CdZn3O4 in Cm by DFT-PBEsol (remark: doubtful: the gap is so narrow that the bands may be inverted) → directionally averaged hole effective mass (harmonic mean) 0.195 m0
NaCu3O2 in R-3m, no. 166 by PBE+D3(BJ) → directionally averaged hole effective mass (harmonic mean) 0.782 m0
CuAlW2O8 in P2, no. 3 by LAK (remark: doubtful) → directionally averaged hole effective mass (harmonic mean) 1.918 m0
Ge3N2P2 in P21/m by DFT (LDA) → directionally averaged hole effective mass (harmonic mean) 0.700 m0
sodium metasilicate in Cmc21, no. 36 by revPBE (remark: doubtful) → directionally averaged hole effective mass (harmonic mean) 3.330 m0
Sc2InGaSiO8 in Cm, no. 8 by DFT-PBEsol (remark: doubtful) → directionally averaged hole effective mass (harmonic mean) 2.945 m0
silica in Ima2, no. 46 by DFT (LDA) (remark: doubtful) → directionally averaged hole effective mass (harmonic mean) 4.402 m0
LuH3O3 in P63, no. 173, (11-20) in-plane biaxial strain of +3% by TPSS (remark: doubtful: the cell may not be fully relaxed) → directionally averaged hole effective mass (harmonic mean) 1.023 m0, E_strained − E_unstrained -1.793 meV per atom, ⟨σ_∥⟩ (tension positive) 5.667 GPa